* OH-modified Si(111) with one Si–OH bond at every surface Si atom, band of the symmetric Si-C stretch of CH3 bonded to Si (mixed with the symmetric Si-O stretch of O bonded to two Si; one mode per cell) at the reacting site after the step O-H* + SiMe3(NMe2) → O-SiMe3* + HNMe2, 1.2 nm² supercell: r2SCAN+rVV10 (remark: an idealized termination; the product may have lower forms) mean length of the bonds involved in the stretch 1.863 Å, Cartesian spring constant between the bonded atoms along the internuclear axis 15.0 eV/Å², relative weight of the specified vibration in the band 74 %